Simulation summary

monoclinic Ta2TiC3 (space group C2/m, monoclinic) was studied in GGA-PBEsol, where its density of states within about 0.4 eV of the Fermi energy equals 0.299 states/eV per atom.
Within MACE-MPA-0 (machine-learned potential), orthorhombic YTaMo2W2 (space group Imm2, orthorhombic) is found to have a volume per atom of 18.5 Å³/atom.
Within GGA-PBE, the tetragonal CoGa3 (100) surface (space group P4_2/mnm, tetragonal) (12.5-Å-thick slab) is found to have a density of states within about 0.2 eV of the Fermi energy of 0.539 states/eV per atom.
Pd_Cu (site 1 of 2) in tetragonal Cu2ZnSnS4 (space group I-4, tetragonal) (+2% biaxial strain in the (001) plane, 1/8 doping) was studied in GGA-PBEsol (remark: doubtful), where its net spin magnetisation per cell equals 0.380 μ_B and its maximum site-projected spin moment equals 0.161 μ_B.